Computed values

According to r2SCAN+rVV10, Tl2PdAs2Se5 (C2/c) has a volume of 27.7 Å³/atom.
At the r2SCAN+U level, wolframite-type manganese molybdate shows a maximum atomic magnetic moment μ_max of 4.11 Bohr magnetons, a saturation magnetization of 0.00 T and a FM stabilisation energy against the most favourable competing order of -6 meV per magnetic atom.
At the r²SCAN level, HfTi₅N₆ (C2/m) shows a width of the transparency window above the lowest plasmon of 0.00 eV, a spectral width of the hyperbolic region of 0.00 eV, a CIE 1976 a,b chroma of 50, a color coordinate L* of 89, a red–green coordinate a* of -7 and a b* of 50.
At the r²SCAN level, the LiGa₂Al (210) surface (P4/mmm) shows a γ_surf of 0.76 J m⁻².
According to r2SCAN, without spin-orbit coupling, over all directions, Ba2PbTiO6 (Amm2) has a m_e* of 0.50 m₀.
According to r²SCAN, Ta₂MoTcNi₂B₄ (Pmm2) has a magnetization M of 0.00 μB per atom.
At the r²SCAN level, HgPdTe (Pnma) shows a magnetization M of 0.00 μB per atom.
According to GGA-PBEsol, L21 ScPt₂In has a modulus of rigidity of 28 GPa and a Young's modulus of 80 GPa.